DFT results

Ti2Mo2SSe7 [P3m1] | r2SCAN+rVV10 | volume: 21.1 Å³/atom